Cs20Li2Cu8GeNb8MoTe40 (C2, No. 5); r2SCAN; formation enthalpy: -0.8 eV/atom
ZrTe3 (P2_1/m, No. 11); r2SCAN+D4; formation enthalpy: -0.8 eV/atom